Rb2Au6SiGe (R3m, #160); optB88-vdW; atomic volume: 24 Å^3/atom